{"compound": "InBa2O4", "space_group": "I4/mmm, No. 139", "system": "(001) surface, 19.8 Å slab", "method": "r2SCAN meta-GGA", "DOS within ~0.2 eV of EF [states/eV per atom]": 1.111}
{"compound": "NiPd3Fe2", "space_group": "C2/m, No. 12", "system": "(100) surface, 3.9 Å slab", "method": "HSE06 hybrid DFT", "DOS within ~0.2 eV of EF [states/eV per atom]": 0.324, "spin polarization near the Fermi level [%]": -16.95, "largest on-site spin moment [μB]": 3.519}
{"compound": "Ag2SrLi2P2", "space_group": "R-3m, No. 166", "method": "MS-B86bl", "DOS within ~0.2 eV of EF [states/eV per atom]": 0.090}
{"compound": "orthorhombic CoSe2", "space_group": "Pnnm, No. 58", "system": "(010) surface, 8.6 Å slab", "method": "HSE06 hybrid DFT", "DOS within ~0.2 eV of EF [states/eV per atom]": 0.474}
{"compound": "Ga2Pt2Ca", "space_group": "P4/nmm, No. 129", "system": "(100) surface, 6.1 Å slab", "method": "DFT (PBEsol)", "DOS within ~0.2 eV of EF [states/eV per atom]": 0.306}
{"compound": "Sn4CoMn", "system": "(100) surface slab, ca. 10 Å thick, outermost tin exchanged for lead", "method": "DFT (PBEsol)", "DOS within ~0.2 eV of EF [states/eV per atom]": 0.767, "spin polarization near the Fermi level [%]": -19.47, "largest on-site spin moment [μB]": 3.146}
{"compound": "Rh2Zr", "space_group": "Pnma, No. 62", "system": "(100) surface, 5.5 Å slab", "method": "HSEsol", "DOS within ~0.2 eV of EF [states/eV per atom]": 0.507}
{"compound": "Ti6CN3", "space_group": "P2_1/m, No. 11", "system": "(100) surface, 8.0 Å slab", "method": "SCAN+rVV10", "DOS within ~0.2 eV of EF [states/eV per atom]": 0.495}
{"compound": "Ga2PtMg6", "space_group": "P-62m, No. 189", "system": "(10-10) surface, 6.7 Å slab", "method": "BEEF-vdW", "remark": "doubtful", "DOS within ~0.2 eV of EF [states/eV per atom]": 0.551}
{"compound": "Sc2CoGa", "system": "(110) film, about 9 Å thick", "method": "DFT (PBEsol)", "remark": "not the ground state", "DOS within ~0.2 eV of EF [states/eV per atom]": 0.788, "largest on-site spin moment [μB]": 0.000}
{"compound": "Rh3Ga", "space_group": "Pm-3m", "system": "(311) surface, 11.4 Å film", "method": "AM05", "DOS within ~0.2 eV of EF [states/eV per atom]": 1.333}
{"compound": "Zn2RuTi3", "system": "(101) surface slab, roughly 9 Å in thickness, a {310} face of the cubic parent, outermost titanium substituted with niobium", "method": "WC", "DOS within ~0.2 eV of EF [states/eV per atom]": 0.763, "spin polarization near the Fermi level [%]": -4.84, "largest on-site spin moment [μB]": 0.812}
{"compound": "In2Co", "space_group": "I4/mcm, No. 140", "method": "DFT-LDA", "DOS within ~0.2 eV of EF [states/eV per atom]": 0.740}
{"compound": "AlGa2Zr6", "space_group": "P-62m, No. 189", "system": "(10-10) surface, 19.5 Å slab", "method": "r2SCAN meta-GGA", "DOS within ~0.2 eV of EF [states/eV per atom]": 1.249}
{"compound": "Cu2SrAs2", "system": "(100) surface slab, roughly 11 angstroms thick, using the ordered phase's crystallographic axes, outermost copper atoms replaced by nickel", "method": "DFT (PBEsol)", "DOS within ~0.2 eV of EF [states/eV per atom]": 0.490}
{"compound": "MoW", "space_group": "Cmme, No. 67", "system": "(010) surface, 4.5 Å slab", "method": "r2SCAN meta-GGA", "DOS within ~0.2 eV of EF [states/eV per atom]": 0.950}
{"compound": "Ag4Au4Pt", "space_group": "I4/mmm, No. 139", "system": "(001) surface, 6.2 Å slab", "method": "HSEsol", "remark": "doubtful: the k-mesh, or the interpolation on it, may be too coarse", "DOS within ~0.2 eV of EF [states/eV per atom]": 0.280}
{"compound": "V8Cr", "space_group": "I4/mmm", "system": "(100) surface, 17.7 Å film", "method": "HSE03", "DOS within ~0.2 eV of EF [states/eV per atom]": 1.032}
{"compound": "Pd2RuSc3", "space_group": "P4/mmm, No. 123", "method": "r2SCAN+rVV10", "DOS within ~0.2 eV of EF [states/eV per atom]": 0.517}
{"compound": "Ti4C", "space_group": "R-3m, No. 166", "system": "(10-11) surface, 5.1 Å slab", "method": "r2SCAN meta-GGA", "DOS within ~0.2 eV of EF [states/eV per atom]": 1.035}
{"compound": "PdNb2Zr2", "space_group": "I4/mmm, No. 139", "method": "DFT (PBEsol)", "DOS within ~0.2 eV of EF [states/eV per atom]": 0.928}
{"compound": "La3Fe2N3P2", "space_group": "I4/mmm", "method": "DFT (PBEsol)", "DOS within ~0.2 eV of EF [states/eV per atom]": 0.423, "G_VRH [GPa]": 95.19, "E_Hill [GPa]": 240.5, "elastic modulus C11 [GPa]": 283.3, "elastic modulus C12 [GPa]": 116.0, "elastic modulus C13 [GPa]": 95.61}
{"compound": "Ni3Nb", "system": "(001) surface slab, ca. 14 Å thick, outermost niobium exchanged for antimony", "method": "DFT (PBEsol)", "DOS within ~0.2 eV of EF [states/eV per atom]": 0.656}
{"compound": "Ir2Si", "space_group": "Pnma", "system": "(100) surface, 5.3 Å film", "method": "DFT (PBEsol)", "remark": "doubtful", "DOS within ~0.2 eV of EF [states/eV per atom]": 0.899}